## KPr(CO3)2 [C2/c]
hybrid DFT (HSE06) results
remark: 4f levels left out
theoretical least direct gap: 6.02 eV

## Ca$_2$CuAu [P2$_1$/m]
DFT (r2SCAN) results
permittivity at 633 nm (ε1): -5.1
permittivity at 633 nm (ε2): 11